Calculated properties

Within r²SCAN, the (100) orthorhombic AlCNSi surface [Pmn2_1, orthorhombic] is found to have a surface energy σ of 2.6 J/m².